Calculated properties

Task: estimate the r2SCAN result for AlGaO3 (space group R3c).
Answer: lowest optical phonon at the zone centre (negative if imaginary) 196.0 cm⁻¹

Q: What does PET-OMAD-S+D3(BJ) (machine-learned potential) give for Cd7S4Se3 (space group R3m)?
A: The lowest optical phonon at the zone centre (negative if imaginary) is 17.71 cm⁻¹.